With r2SCAN meta-GGA, we obtain for an In atom (neighbours O at 2.09, 2.09, 2.12, 2.13 and 2.23 Å; nearest metal Ga at 2.98 Å; 2.83 Å from the defect) at interstitial H (charge 0; as H on metal; nearest metals Zn at 1.7 Å, In at 2.6 Å, In at 2.8 Å, In at 3.0 Å and Ga at 3.2 Å) in amorphous InGaZnO4 of low density (4.75 g/cm³) (remark: a learned potential made the glass; the structure isn't a minimum in HSE06; this method's Ga and In couplings were 30 to 70% too small in two measured radicals; the isotropic part lacks core polarization; this form is never the stable one in HSE06) an isotropic ¹¹⁵In hyperfine coupling of -38.9 MHz, a principal ¹¹⁵In hyperfine value (smallest in size) of -37.2 MHz, a principal ¹¹⁵In hyperfine value (middle in size) of -38.7 MHz and a principal ¹¹⁵In hyperfine value (largest in size) of -40.8 MHz.
With LAK on r2SCAN geometries, we obtain for a Ga atom (bonded to 4 O; 3.49 Å from the defect) at interstitial H (charge -1; as H on metal; nearest metals Zn at 1.6 Å, Zn at 1.9 Å, Ga at 2.2 Å, Ga at 3.0 Å and Ga at 3.1 Å) in amorphous Ga-Zn mixed oxide with a molar Ga-to-Zn ratio of 1:1 (remark: such values missed their lab check; a learned potential made the glass; usually not the lowest form at this charge) a quadrupole coupling C_Q of ⁷¹Ga of -10.2 MHz.
Calculations on MeCHO adsorbed on Si(100)-(2×1), with one H on each dimer atom (coverage 0.85 per nm², reacted: C2H5O (with H from the surface, on Si)) with rev-vdW-DF2//r2SCAN+rVV10 (remark: not checked against measurements; other products may be lower) yield a reactive adsorption energy from the gas (negative if exothermic) of -1.69 eV.
Calculations on a Ga atom (bonded to 1 H at 1.52 Å and 3 N at 1.97 to 1.99 Å; 0.7 Å into the GaN from the interface) in a stack of SiO2-covered GaN(1-100) with HSE06 hybrid DFT (remark: one small model of the interface) yield an intrinsic-atomic-orbital (IAO) charge of Ga (ground state) of 0.64 e.
With DFT-LDA, we obtain for Hf0.5Zr0.5O2 (Pca2₁) doped with Ge at 6.25% of the cation sublattice (film orientation (001), -3% biaxial strain, Hf15Zr15Ge2O64 simulation cell, one quasi-random structure) (remark: not checked against measurements) a mean static permittivity (at fixed strain) of 21.0, a static permittivity normal to the film (at fixed strain) of 22.5, a mean optical permittivity of 5.35, a static permittivity along the long axis a (at fixed strain) of 18.6, a static permittivity along b (at fixed strain) of 21.9 and a static permittivity along the polar axis c (at fixed strain) of 22.5.
With rev-vdW-DF2, we obtain for the reaction of adsorbed Al(CH3)2ClF with adsorbed TiF3 to give adsorbed Ti(CH3)F3 and adsorbed Al(CH3)ClF on Al-terminated γ-TiAl(110) (remark: this method puts whole depositions too far uphill) a reaction energy (each species adsorbed separately) of -0.68 eV.
With LC-ωPBE-D3(BJ)/SMD//B3LYP-D4, we obtain for the aqueous reaction Cl2 + In(OH)2(AsH2)(H2O) → AsH2Cl + InCl(OH)2(H2O) (undissociated molecules at 1 mol/L in pure water, no explicit solvent) (remark: checked against only a few measurements) a Gibbs energy of reaction at 25 °C of -265.0 kJ/mol.
With r2SCAN meta-GGA, we obtain for tetragonal (P42/nmc) Hf0.5Zr0.5O2 with Si on 6.25% of the cation sites (clamped to the polar phase's (001) plane at 0% biaxial strain, in its own lowest orientation, one quasi-random Hf15Zr15Si2O64 cell) (remark: the same calculation in r2SCAN+rVV10 missed its lab check; the tetragonal cell is distorted, and is tetragonal only on average; linear only in small fields) a mean static permittivity (at fixed strain) of 30.9, a static permittivity normal to the film (at fixed strain, with its fourfold axis in the film's plane) of 35.7, a lowest principal static permittivity (at fixed strain) of 19.3, a middle principal static permittivity (at fixed strain) of 30.9 and a highest principal static permittivity (at fixed strain) of 42.5.
With rev-vdW-DF2//r2SCAN+rVV10, we obtain for the etch step *Hf + *OH + HF(g) → *Hf-F + H2O(g) (HF turning OH into H2O; once the site has reacted with 1 HF) on unmodified (001) face of monoclinic-phase HfO2 (1.06 nm² surface cell) (remark: not checked against measurements; a better way to the gas may need less; a lower path may exist; the surface is metastable, as it has a lower form) an overall barrier (largest rise from any state to a later one, desorption included) of 1.70 eV.
Calculations on the reaction O-[C6H11]* + Ru(EtCp)2 → O-Ru(EtCp)* + [C6H11]EtCp (Ru(EtCp)2 = bis(ethylcyclopentadienyl)ruthenium) at a full inhibitor layer of 3-hexyne (bound by hexyne + H* → C6H11*; 3.0 per nm²), less one molecule per cell, on hydroxylated monoclinic ZrO2 (-111) surface with a bridging OH density of 4.5 nm⁻² (1.33 nm² periodic slab, gas held at 10 Pa) with transition-state theory on r2SCAN+rVV10 (remark: not checked against measurements; from a constrained structure, not a true saddle; the reference layer relaxed to a lower form; with estimated vibrations) yield a log10 of the prefactor of the reaction from the adsorbed state in s⁻¹ (250 °C) of 12.5 and a log10 of the rate constant of the reaction from the adsorbed state in s⁻¹ (250 °C) of -19.6.
Calculations on the gas-phase reaction AlMe2(NHEt) → AlMe2 + NHEt with a collision-limit estimate on r2SCAN-D4//PBE0-D3(BJ) (remark: not checked against measurements) yield a log10 of an upper bound on the high-pressure rate constant in s⁻¹ (200 °C) of -25.0, a log10 of an upper bound on the high-pressure rate constant in s⁻¹ (300 °C) of -17.3 and a log10 of an upper bound on the high-pressure rate constant in s⁻¹ (400 °C) of -12.0.
Calculations on the reaction In (second layer) + Si (top layer) → In (top layer) + Si (second layer) (direct exchange between the top two layers; the two bonded atoms swap places directly, with no adatom or vacancy to help) on clean Si(001)-2×1, strained by +1.5% in its plane (2.44 nm² cell) with r2SCAN+rVV10 (remark: not checked against measurements) yield an activation barrier of 1.23 eV and a reverse barrier of 1.84 eV.
With r2SCAN+rVV10 on rescaled r2SCAN geometries, we obtain for the bound H–vacancy pair, with the vacancy on the O site, in IrO2 (P42/mnm, tetragonal) (3 Ir and 1 O around the hydrogen atom) (remark: not checked against measurements) a binding energy of interstitial H to the vacancy (positive if they attract, without zero-point energy) of 0.83 eV and a binding energy of interstitial H to the vacancy (positive if they attract, with zero-point energy from r2SCAN) of 0.99 eV.
Calculations on Ti(NMe2)4 adsorbed on bare Ni(111) (adsorbed as the whole molecule, 1.20 per square nanometre) with r2SCAN+rVV10 yield a net Bader charge on the adsorbate of -0.10 e, a work function change on adsorption of -1.98 eV and a magnitude of the adsorbate's Hirshfeld spin moment of 0.04 μB.
Calculations on anatase TiO2 with 2 Ti replaced by Te in a supercell of 8 formula units (single SQS, zero stress, space group P-1) with DD-PBE0 on r2SCAN+rVV10 geometries (remark: not checked against measurements) yield a calculated band gap of 3.55 eV.
With r2SCAN+rVV10//rev-vdW-DF2, we obtain for a layer of OH adsorbed on the silicon-terminated (210) face of TiSi (indexed with b < c < a) (surface cell area 0.97 nm²) (remark: not checked against measurements) a mean formation energy per adsorbate (1.0 per nm², against H2O(g) and H2(g)) of -0.98 eV, a mean formation energy per adsorbate (4.1 per nm², against H2O(g) and H2(g)) of -1.05 eV and a mean formation energy per adsorbate (6.2 per nm², against H2O(g) and H2(g)) of -1.01 eV.
Calculations on aqueous [VO(O2)2(OH)]²⁻ (roughly pentagonal pyramidal, singlet, ligand bound by 4 O; ligand, in any protonation state: peroxide) with ωB97M-V/SMD//B3LYP-D4 with no outer waters yield a lowest Wiberg bond order from V to the ligand's O of 0.64, a highest Wiberg bond order from V to the ligand's O of 0.66, a Wiberg bond order from V to oxo of 1.83 and a Wiberg bond order from V to hydroxide of 0.55.
Calculations on gallium-site cobalt (Co_Ga) in ordered Ga0.125Al0.875N (Cm, monoclinic) (alloy with ordered site occupancies) with DD-RSH-CAM (remark: this method missed its lab check on levels) yield an emission width at 300 K (electron capture at charge 0) of 0.63 eV.
With PBEsol ΔSCF on r2SCAN+rVV10 geometries, we obtain for a Cl atom (in AlCl2; bonded to Al; Cl-Al 2.12 Å) of reacted AlCl3 (split into AlCl2 (on O) and Cl (on Mo)) on 0.5 ML O(3-fold hollow)/Mo(110)-(2×1) (adsorption density 0.89 nm⁻²) (remark: its lab check passed, but had no case like this; other products may be lower) a core-level Cl 2p3/2 binding energy (from the Fermi level, calibrated to one measured line) of 198.96 eV.
With optB88-vdW//rev-vdW-DF2, we obtain for SiCl2I* → SiCl2* + I* on the Si-terminated C54-TiSi2(111) surface (remark: the same calculation in rev-vdW-DF2 missed its lab check) an activation barrier from the adsorbed reactant of 0.08 eV.
With RPBE ΔSCF on r2SCAN+rVV10 geometries, we obtain for a Si atom (bonded to 2 H and 2 Cl, and to N of the surface) of intact adsorbed SiH2Cl2 on clean (100) surface of TiN (adsorption density 0.86 nm⁻²) (remark: not checked against measurements; at best metastable, as a reacted form is lower) a core-level Si 2p3/2 binding-energy shift (relative to Si bonded to 2 H and 2 Cl in gaseous SiH2Cl2, after adding the adsorbate-free surface's work function) of -4.29 eV.
Calculations on Gd(Zr) substitutional point defect at the 180° domain wall with (100) wall plane in FE orthorhombic Pca2_1 ZrO2 (with the tetragonal pattern reversed and the polar layers in register, charge -1, defect at (0, 0, 0) of the non-polar parent's cell, one defect per 51 Å² of wall, wall moving with oxygen crossing the cation plane) with HSE06 on r2SCAN+rVV10 geometries (remark: not checked against measurements; uncorrected for its images' field, which can attract the wall) yield a barrier for the wall to step through the defect (easier direction) of 0.026 eV, a barrier for the wall to step through the defect (harder direction) of 0.218 eV, a highest overall climb for the wall to pass the defect (easier direction) of 0.285 eV and a highest overall climb for the wall to pass the defect (harder direction) of 0.285 eV.
With HSE06 ΔSCF on r2SCAN+rVV10 geometries, we obtain for an Al atom (in AlHO; bonded to O, and to 3 O of the surface) of the adsorbed product of the step (O)2AlMe* + H2O → (O)2Al(OH)* + CH4 (earlier: AlMe3 monomer binds at O-H and loses Me as CH4, then the grafted group loses Me as CH4 to another O-H) on hydroxylated α-Al2O3(0001), with 15.3 bridging OH per nm² (coverage 0.73 per nm²) (remark: not checked against measurements; the product may have lower forms) a core-level Al 2p3/2 binding-energy shift (relative to Al bonded to 3 C in gaseous AlMe3) of -1.57 eV.
With B2GP-PLYP-D3(BJ)//ωB97X-D3(BJ), we obtain for the gas-phase DEA reaction HfF2 + e⁻ → HfF + F⁻ (remark: not checked against measurements; the spin-orbit correction may lower a closed shell slightly too much) a thermochemical threshold energy at 0 K of 3.40 eV.